{"compound": "Zn2MgTe3", "space_group": "#156", "system": "substitutional La on the Mg site, on 1 of 4 sublattice sites", "method": "PBEsol", "remark": "doubtful", "total spin moment per cell [μ_B]": 0.333, "largest on-site spin moment [μ_B]": 0.066}
{"compound": "Bi5SbSeTe8", "space_group": "#8", "method": "PBE+D3(BJ)", "mean interlayer d-spacing [Å]": 10.04}
{"compound": "InZn2Sc3O8", "space_group": "#8", "system": "neutral vacant Sc site (site 1 of 3), cell size N_atoms = 28", "method": "r²SCAN", "total spin moment per cell [μ_B]": 3, "largest on-site spin moment [μ_B]": 0.238}
{"compound": "CuCo", "space_group": "#123", "method": "LDA", "atomic volume [Å³/atom]": 10.5}
{"compound": "fcc Ag (001) surface", "system": "12.2 Å thin film", "method": "rVV10", "remark": "doubtful: it includes the strain energy of another functional's geometry", "surface formation energy [J m-2]": 1.04, "expt.": "Ag (Fm-3m): mean surface energy 1.13 J/m²"}
{"compound": "TiW6", "space_group": "Fmmm", "method": "r²SCAN", "cell length a [Å]": 3.168, "unit-cell edge length b [Å]": 4.505, "c [Å]": 31.37, "D_calc [g/cc]": 17.07, "average nearest-neighbor distance [Å]": 2.736, "avg. distance from Ti to its 8 NNs [Å]": 2.758}
{"compound": "ordered Cd0.75Zn0.25S0.25Se0.75 (010) surface", "space_group": "#8", "system": "4.2 Å thin film", "method": "PBEsol", "valence band maximum below the vacuum level [eV]": 5.98}
{"compound": "orthorhombic PdSi", "method": "PBE", "ΔHf [eV atom⁻¹]": -0.53, "expt.": "formation enthalpy -57.8 kJ/mol"}
{"compound": "MoNbB4", "space_group": "#191", "system": "substitutional W on the Nb site, on 1 of 4 sublattice sites", "method": "vdW-DF-C09", "electronic DOS in a window of about ±0.4 eV centered on the Fermi energy [states/eV per atom]": 0.411}
{"compound": "zinc-blende AlAs", "space_group": "F-43m", "system": "(110) surface, 6.0 Å film", "method": "r²SCAN", "valence band maximum below the vacuum level [eV]": 5.60, "expt.": "AlAs (F-43m): ionisation energy 6 eV"}
{"compound": "Al2SeS", "system": "As substituting for S in a sheet, 1 in 8", "method": "LDA", "conduction band minimum below the vacuum level [eV]": 5.27}
{"compound": "Cd6SSe5", "space_group": "#156", "method": "r²SCAN", "theoretical largest spacing between adjacent energy levels near the Fermi level [eV]": 1.151, "theoretical energy separation between the highest filled and lowest empty states [eV]": 1.151}